Crystal  Space group  System  Theory  Formation energy [eV]
orthorhombic Rh₂Cd₅  Pbam  neutral rhodium vacancy defect (VRh), 28-atom host supercell, Rh-rich regime  PET-OMat-S (machine-learned potential)  0.79